Calculated properties

According to transition-state theory on HSE06-D3(BJ)//r2SCAN+rVV10 with a ωB97M-V cluster correction, the reaction Cl* + H* → HCl(g) (recombinative desorption) with one atom from each of two neighbouring top atoms that aren't dimerised (GeH-Cl and GeH-H) on otherwise H-covered Ge (001)-2×1 surface with −3.0% in-plane lattice strain (2.41 nm² cell) (remark: r2SCAN+rVV10 missed its lab check on barriers; a lower path may exist) has a log k (base 10, s⁻¹), 300 °C of -5.7, a log k (base 10, s⁻¹), 400 °C of -2.9 and a log k (base 10, s⁻¹), 500 °C of -0.8.
At the RPBE//r2SCAN+rVV10 level, the etch step *RuO2F + *F → RuO2F2(g) (the Ru is an adatom, and takes F from the terrace) on F-covered Ru(0001) (4.0 F atoms per nm² on the terrace) (1.01 nm² cell) (remark: not checked against measurements; the path was followed in a higher electronic state) shows an E_rxn to the adsorbed product state of 0.39 eV and an energy to desorb the gaseous product of 2.93 eV.
At the rev-vdW-DF2 level, Si(CH3)3(OC(CH3)(CHC(CH3)(O)))* on Cu(111) (remark: this method missed its lab check) shows an adsorbate binding energy (negative = attractive) of -1.04 eV and a formation energy with CH4(g), H2O(g), SiH4(g) and H2(g) as reference species of 4.66 eV.
According to scalar-relativistic ωB97M-V, an isolated pair of neutral He and Nb atoms (lowest electronic state found, relative to the separate atoms) (remark: not checked against measurements) has an interaction energy at a separation of 0.07 Å of 9747.0 eV, an interaction energy at a separation of 0.1 Å of 5696.3 eV, an interaction energy at a separation of 0.125 Å of 3946.4 eV, an interaction energy at a separation of 0.15 Å of 2859.6 eV, an interaction energy at a separation of 0.2 Å of 1662.0 eV and an interaction energy at a separation of 0.25 Å of 1074.4 eV.
At the r²SCAN level, a Zn atom (neighbours O at 2.00, 2.01, 2.01 and 2.08 Å; H at 2.13 Å; nearest metal Zn at 2.91 Å; 2.13 Å from the defect) at interstitial H (charge 0; as H on metal; nearest metals Zn at 1.7 Å, Zn at 2.1 Å, Zn at 2.5 Å, Zn at 2.8 Å and Zn at 3.1 Å) in amorphous InZnO_x (In/Zn = 1/3) (remark: a learned potential made the glass; the structure isn't a minimum in HSE06; this form is never the stable one in HSE06) shows a s-projected atomic spin population (PAW sphere) of -0.004 electrons, a p-projected spin density integrated over the atomic PAW sphere of -0.001 electrons and a d-orbital spin population in the atom's PAW sphere of 0.021 electrons.
At the r2SCAN with HSE06 band edges level, interstitial Ti in BN (space group F-43m) (in the growth that favours it most, with chemical potentials relative to the elements of -1.97 eV for Ti) (remark: a lower state may be missing; an unsure finite-size correction; not checked against measurements) shows a formation energy in the +4 charge state with the Fermi level at the valence band maximum of 9.04 eV, a formation energy in the +3 charge state with the Fermi level at the valence band maximum of 10.55 eV, a formation energy in the +2 charge state with the Fermi level at the valence band maximum of 11.49 eV and an energy of defect formation with the Fermi level at the gap centre of 17.29 eV.
According to transition-state theory on r2SCAN+rVV10, Mo(C6H6)2 adsorbed on a full inhibitor layer of bis(dimethylamino)dimethylsilane (bound by SiMe2(NMe2)2 + H* → SiC4H12N* + C2H7N; 2.1 per nm²), less one molecule per cell, on a-SiO2 slab with 4.1 surface OH per nm² (1.45 nm² cell) (remark: not checked against measurements; a structure isn't fully relaxed; one patch of a glass that a learned potential made; the reference layer relaxed to a lower form; the slab has a lower form; with estimated vibrations) has an E_a(molecular desorption, 250 °C) in the Arrhenius rate law of 0.62 eV, a log10 of the pre-exponential factor for molecular desorption in s⁻¹ at 250 °C of 16.4, a 150 °C rate constant for desorption as the intact molecule, as log10(k/s⁻¹) of 9.0, a 250 °C rate constant for desorption as the intact molecule, as log10(k/s⁻¹) of 10.4 and a 350 °C rate constant for desorption as the intact molecule, as log10(k/s⁻¹) of 11.4.
According to binary-encounter-Bethe (BEB) theory on Hartree-Fock orbitals with an ωB97M-V threshold, gaseous Si2HCl5 (name: pentachlorodisilane) (remark: not checked against measurements) has a total electron ionization cross section at 12 eV of 0.224 Å², a total electron ionization cross section at 15 eV of 1.75 Å², a total electron ionization cross section at 20 eV of 6.65 Å², a total electron ionization cross section at 30 eV of 13.6 Å², a total electron ionization cross section at 50 eV of 19.1 Å² and a total electron ionization cross section at 70 eV of 20.0 Å².